First-principles data

Calculations on gaseous PhSH⁺ (doublet, cation of: benzenethiol) with ωB97X-D3(BJ) yield a Hirshfeld charge summed over the atoms of the SH moiety of 0.41 e, a Hirshfeld charge on the C atom not bonded to H of 0.03 e, a least positive Hirshfeld (stockholder) charge carried by any one CH group of 0.09 e, a most positive stockholder (Hirshfeld) charge on a single CH moiety of 0.16 e, a Hirshfeld spin population on the SH group of 0.42 and a Hirshfeld spin population on the C atom not bonded to H of 0.13.